First-principles data

| Crystal | Symmetry | System | Theory | Result |
|---|---|---|---|---|
| TbIr2P | P21/c | (10-1) surface | r2SCAN meta-GGA | surface energy σ 1.48 J m⁻² |
| monoclinic SbSe2 | C2/m | - | HSE06 hybrid DFT | theoretical E_g (direct) 1.29 eV; bandgap calculated with spin–orbit coupling (SOC) 1.14 eV |
| KAg2SbO4 | P4122 | - | r2SCAN meta-GGA | net spin moment 0.00 μ_B/atom |
| Nd28C2O41 | P-1 | neutral Nd vacancy, Nd-rich | r2SCAN meta-GGA | defect formation energy 7.68 eV |